Simulation summary

1. (100) tetragonal ordered Sr$_{0.5}$Ca$_{0.5}$TiO$_{3}$ surface (I$\bar{4}$2m, no. 121), 8.1 Å thick film: DFT-PBE CBM depth below vacuum 3.6 eV
2. (010) polar orthorhombic HfO$_{2}$ surface (Pca2$_{1}$, no. 29), 15.1 Å thick film: DFT-PBEsol CBM depth below vacuum 3.5 eV; vs experimental value: HfO2 (phase not stated): electron affinity 2.7 eV
3. (010) monoclinic ordered In$_{0.25}$Al$_{0.75}$As surface (Cm, no. 8), 6.1 Å thick film: DFT-PBEsol CBM depth below vacuum 5.0 eV
4. rhombohedral Bi1 Sb1 Te3 (R3m, no. 160), sheet, 1 monolayer: PBE0@PBE (remark: doubtful) CBM depth below vacuum 3.8 eV
5. (010) monoclinic O2 Si1 surface (Cc, no. 9), 13.2 Å thick film: DFT-PBE CBM depth below vacuum 5.0 eV; vs experimental value: O2 Si1 (amorphous): electron affinity 0.9 eV (300 K, approximate)
6. CuInTe2 (I-42d), (110) surface, 8.7 Å film: DFT-HSE06 CBM depth below vacuum 3.7 eV
7. (11$\bar{2}$0) wurtzite GaP surface, 11.6 Å thick film: HSE06@PBE CBM depth below vacuum 3.6 eV; vs experimental value: GaP (cubic, F-43m): electron affinity 4 eV
8. (10$\bar{1}$0) trigonal Cl6 Cs5 Rb1 surface (P$\bar{3}$m1, no. 164), 4.2 Å thick film: HSE06@PBE CBM depth below vacuum 1.1 eV
9. (100) cotunnite-type CaH$_{2}$ surface (Pnma, no. 62), 14.8 Å thick film: HSE06@PBE CBM depth below vacuum 1.7 eV
10. CsCl, (110) film, about 8 Å thick, with Tl for the outermost Cs: DFT-r2SCAN CBM depth below vacuum 3.5 eV
11. (110) zinc-blende BP surface (F$\bar{4}$3m, no. 216), 11.2 Å thick film: DFT-PBEsol CBM depth below vacuum 5.4 eV
12. (10$\bar{1}$0) wurtzite AlP surface (P6$_{3}$mc, no. 186), 10.0 Å thick film: HSE06@PBE CBM depth below vacuum 3.6 eV
13. (11$\bar{2}$0) wurtzite InN surface (P6$_{3}$mc, no. 186), 5.4 Å thick film: PBE+D3 CBM depth below vacuum 4.8 eV; vs experimental value: InN (P63mc): electron affinity 5.8 eV
14. (10$\bar{1}$0) 2H-AuAlO$_{2}$ surface, 5.1 Å thick film: DFT-PBE CBM depth below vacuum 4.5 eV
15. (10$\bar{1}$1) rhombohedral O6 Te1 Y2 surface (R$\bar{3}$, no. 148), 19.5 Å thick film: HSE06@PBE CBM depth below vacuum 2.6 eV
16. (010) monoclinic ordered Al$_{0.5}$Ga$_{0.5}$P$_{0.5}$As$_{0.25}$Sb$_{0.25}$ surface (Cm, no. 8), 8.0 Å thick film: DFT-PBEsol CBM depth below vacuum 4.2 eV
17. LiGaO2 (I41/amd), (001) surface, 10.7 Å film: DFT-PBEsol CBM depth below vacuum 4.0 eV
18. orthorhombic MgSiN2 (Pna21), (100) surface, 8.0 Å film: DFT-PBE CBM depth below vacuum 2.7 eV
19. trigonal ordered GaSe$_{0.5}$S$_{0.5}$ (P3m1, no. 156), sheet, 2 monolayers: revPBE+D3 (remark: doubtful) CBM depth below vacuum 3.9 eV
20. (110) chalcopyrite CuGaSe$_{2}$ surface, 10.0 Å thick film: DFT-PBE CBM depth below vacuum 4.3 eV; vs experimental value: CuGaSe2 (I-42d): electron affinity 4 eV
21. WS2, sheet: optB88-vdW CBM depth below vacuum 3.9 eV
22. (110) tetragonal ordered Al$_{0.5}$In$_{0.5}$N surface (P4/mmm, no. 123), 4.4 Å thick film: DFT-PBEsol CBM depth below vacuum 3.7 eV
23. (11$\bar{2}$0) trigonal ordered InP$_{0.5}$As$_{0.5}$ surface (P3m1, no. 156), 8.4 Å thick film: r2SCAN+D3(BJ) CBM depth below vacuum 3.8 eV
24. MgI2O6 (P3), sheet, 1 layer: HSEsol (remark: doubtful) CBM depth below vacuum 5.7 eV
25. PbO (Pmn21), sheet, 3 layers: DFT (LDA) (remark: doubtful: the k-points may have missed a band edge, or a crossing of bands) CBM depth below vacuum 3.1 eV
26. (0001) rhombohedral In$_{2}$O$_{3}$ surface, 4.9 Å thick film: PBEsol+D3(BJ) CBM depth below vacuum 4.4 eV; vs experimental value: In2O3 (Ia-3): electron affinity 4.3 eV
27. RbKBrI (P4/mmm), (110) surface, 14.1 Å film: PBE+D3(BJ) CBM depth below vacuum 1.7 eV
28. (10$\bar{1}$0) CdI2-type PdTe$_{2}$ surface, 3.5 Å thick film: DFT-PBEsol CBM depth below vacuum 4.4 eV
29. (11$\bar{2}$0) trigonal ordered Ga$_{0.5}$Al$_{0.5}$N surface (P3m1, no. 156), 6.3 Å thick film: DFT-PBEsol CBM depth below vacuum 3.6 eV
30. alpha-LiAlO2 (R-3m), (11-20) surface, 8.4 Å film: r2SCAN+D4 CBM depth below vacuum 1.9 eV
31. Mo1 S6 W2, neutral missing S atom (V$_{\mathrm{S}}$) (next to 2 Mo and 1 W) in a sheet, supercell size: 27 atoms: DFT-PBE CBM depth below vacuum 4.6 eV
32. MgZnCl4 (P2/m), sheet, 2 layers: HSE06@PBE CBM depth below vacuum 3.0 eV